Calculated properties

cubic AlCo (Pm-3m), glide on (110) with slip vector 1/2[1-11], ε_⊥ = −3% (tension positive), energies as enthalpies at the resulting constant normal stress; RPBE on r2SCAN geometries (remark: not checked against measurements); unstable stacking fault energy γ_usf with in-plane relaxation also allowed: 1404 mJ/m²
cubic InSb (F-43m), glide on (111) with slip vector 1/2[1-10], glide-set plane; PBEsol on r2SCAN geometries (remark: not checked against measurements); unstable stacking fault energy γ_usf with relaxation only normal to the slip plane: 2128 mJ/m²
hexagonal AlN (P63mc), glide on (10-10) with slip vector 1/3[-12-10], slip plane between atomic planes 1.79 Å apart, p = 2×10²⁰ cm⁻³; HSE06 on r2SCAN geometries (remark: not checked against measurements); unstable stacking fault energy γ_usf with relaxation only normal to the slip plane: 2748 mJ/m²
tetragonal AlTi (P4/mmm), glide on (111) with slip vector 1/2[10-1]; r2SCAN (remark: not checked against measurements; a lower, probably false magnetic state was set aside); unstable stacking fault energy γ_usf with in-plane relaxation also allowed: 829 mJ/m²; u_max/u_slip on the γ-line, relaxed both normal to the plane and sideways: 0.9
cubic SeZn (F-43m), glide on (111) with slip vector 1/2[1-10], glide-set plane; PBEsol on r2SCAN geometries (remark: not checked against measurements); unstable stacking fault energy γ_usf with in-plane relaxation also allowed: 750 mJ/m²
hexagonal Os (P63/mmc), glide on (10-11) with slip vector 1/3[-12-10]; PBEsol on r2SCAN geometries (remark: not checked against measurements); unstable stacking fault energy γ_usf with relaxation only normal to the slip plane: 2271 mJ/m²
TaC (Fm-3m), slip by 1/6[-1-12] on (111); LDA on r2SCAN geometries (remark: not checked against measurements); unstable stacking fault energy γ_usf with relaxation only normal to the slip plane: 1792 mJ/m²; generalized stacking fault energy (GSFE) at the end of the slip path, relaxed only normal to the fault plane: 674 mJ/m²
cubic AlRu (Pm-3m), glide on (110) with slip vector 1/2[1-11], ε_⊥ = −3% (tension positive), energies as enthalpies at the resulting constant normal stress; LDA on r2SCAN geometries (remark: not checked against measurements); unstable stacking fault energy γ_usf with relaxation only normal to the slip plane: 1373 mJ/m²; generalized stacking fault energy (GSFE) at the end of the slip path, relaxed only normal to the fault plane: 953 mJ/m²
C (Fd-3m), slip by 1/2[1-10] on (111), in the shuffle set, with 10×10²⁰ free electrons per cm³; HSE06 on r2SCAN geometries (remark: not checked against measurements; an electronic state is unsure); unstable stacking fault energy γ_usf with relaxation only normal to the slip plane: 9022 mJ/m²
cubic Rh (Fm-3m), glide on (001) with slip vector 1/2[110]; r2SCAN (remark: not checked against measurements); unstable stacking fault energy γ_usf with relaxation only normal to the slip plane: 1065 mJ/m²; normalised shear displacement at the peak of the γ-line, out-of-plane relaxation only: 0.5; maximum restoring stress, relaxation along the plane normal only: 17.72 GPa
CdS (P63mc), slip by 1/3[-12-10] on (10-10), between atomic planes 2.40 Å apart; PBEsol on r2SCAN geometries (remark: not checked against measurements); unstable stacking fault energy γ_usf with in-plane relaxation also allowed: 548 mJ/m²
cubic CdTe (F-43m), glide on (111) with slip vector 1/6[11-2], glide-set plane, p-type with a carrier density of 2×10²⁰ cm^-3; PBEsol on r2SCAN geometries (remark: not checked against measurements); unstable stacking fault energy γ_usf with relaxation only normal to the slip plane: 509 mJ/m²; generalized stacking fault energy (GSFE) at the end of the slip path, relaxed only normal to the fault plane: 11.5 mJ/m²